| compound | space group | system | method | remark | theoretical energy band gap [eV] |
|---|---|---|---|---|---|
| VPtAl | F4̄3m | at the lattice parameters of TaPtAl | HSE06 | doubtful | 0.77 |